DFT results

NaTaF6 (sodium tantalum fluoride) (P4_2/mcm, #132)
functional: r²SCAN
elastic constant C33: 46.56 GPa
elastic constant C44: 1.85 GPa
polycrystalline Poisson's ratio ν (Hill average): 0.410

Nb2CoRu3 intermetallic (Cmmm, #65)
functional: r²SCAN
electronic density of states near the Fermi level (within about 0.2 eV): 0.861 states/eV per atom

Ag2Se3 (silver selenide) (Fdd2, #43)
functional: HSE
remark: doubtful: it includes the strain energy of another functional's geometry
E_form: -0.03 eV/atom

TiTaNbMo6 (P312), +0.75% biaxial strain in the (0001) plane
functional: GGA-PBEsol
electronic density of states near the Fermi level (within about 0.2 eV): 0.723 states/eV per atom
strain energy Es: 1.173 meV atom⁻¹
average in-plane stress (tensile positive): 1.991 GPa